First-principles data

Formula, Space group, Functional, Calculated band gap [eV]
Fe5N, C2221, r2SCAN, 0.00